{"compound": "Zn₂Ga₃Ge₂", "space_group": "R-3m", "system": "non-spin-polarized", "method": "DFT-r2SCAN", "volumetric mass density [g cm⁻³]": 5.90, "E_coh per atom [eV atom⁻¹]": 2.69, "density of states at the Fermi level [per eV per atom]": 0.227}
{"compound": "Hg₆TiV₂S₆", "space_group": "R-3", "system": "double counting: fixed, bands: r2scan, kelvin: 600", "method": "r²SCAN+DMFT at 600 K with a fixed double counting, paramagnetic", "energy gap from paramagnetic DMFT [eV]": 0.0, "DMFT mass enhancement 1/Z": 1.49, "Sommerfeld parameter γ per f.u. in dynamical mean-field theory (DMFT) [mJ/(mol K²)]": 49.3, "largest long-time local moment (z component, paramagnetic DMFT) [Bohr magnetons]": 0.80, "largest equal-time local moment along one axis in DMFT [Bohr magnetons]": 1.93}
{"compound": "ScZr₃N₅", "space_group": "P2₁/m", "method": "DFT-r2SCAN", "total magnetic moment per atom [μ_B/atom]": 0.00}
{"compound": "ZnBeSe2", "space_group": "Pna21", "method": "DFT-r2SCAN", "modulus of elasticity in shear [GPa]": 41, "elastic modulus [GPa]": 103}
{"compound": "YCu₅S₄", "space_group": "P-31m", "method": "r²SCAN+rVV10", "total magnetic moment per atom [μ_B/atom]": 0.00}
{"compound": "HfWO4", "space_group": "P21/c", "method": "DFT-r2SCAN", "mean atomic volume [Å^3/atom]": 11.8}
{"compound": "WSi₂O₇", "space_group": "C2", "method": "r²SCAN+rVV10", "total magnetic moment per atom [μ_B/atom]": 0.00}
{"compound": "Mg₅Mn₃O₈", "space_group": "R-3m", "method": "r²SCAN+U", "largest atom-resolved magnetic moment [Bohr magnetons]": 4.25, "saturation magnetization [T]": 0.00, "energy of the lowest non-ferromagnetic order relative to the ferromagnetic state [meV per magnetic atom]": -44}
{"compound": "zinc titanium nitride", "space_group": "P3m1", "method": "DFT-r2SCAN", "volumetric mass density [g cm⁻³]": 5.54, "energy relative to the most stable decomposition products [meV per atom]": 44, "E_coh per atom [eV atom⁻¹]": 4.95}
{"compound": "Mn3Zn2Ge5", "space_group": "Amm2", "method": "DFT-r2SCAN", "largest atom-resolved magnetic moment [Bohr magnetons]": 3.95, "saturation magnetization [T]": 0.07, "Fermi-level spin polarization magnitude [%]": 9, "energy of the lowest non-ferromagnetic order relative to the ferromagnetic state [meV per magnetic atom]": -47}
{"compound": "BaCr₄O₆", "space_group": "P4/mmm", "method": "DFT-r2SCAN", "total magnetic moment per atom [μ_B/atom]": 0.00}
{"compound": "CoFe3V2O10", "space_group": "P21/c", "method": "r²SCAN+U", "bulk modulus K [GPa]": 101}
{"compound": "Cs₁₀CrO₅(N₃)₅F", "space_group": "P1", "system": "(10-1)-oriented surface, non-spin-polarized", "method": "r²SCAN+rVV10", "remark": "perhaps lowered by a distortion", "surface formation energy [J/m²]": 0.26}
{"compound": "CuMn₂Cr₂VS₈", "space_group": "Imm2", "method": "DFT-r2SCAN", "modulus of elasticity in shear [GPa]": 33, "elastic modulus [GPa]": 88}
{"compound": "Cu₄WO₅", "space_group": "Cm", "method": "DFT-r2SCAN", "volumetric mass density [g cm⁻³]": 6.62, "energy relative to the most stable decomposition products [meV per atom]": 36, "E_coh per atom [eV atom⁻¹]": 4.97}
{"compound": "ordered K₀.₅Li₀.₅NbO₂", "space_group": "P-3m1", "method": "r²SCAN+rVV10", "volumetric mass density [g cm⁻³]": 5.62, "energy relative to the most stable decomposition products [meV per atom]": 10, "E_coh per atom [eV atom⁻¹]": 5.93}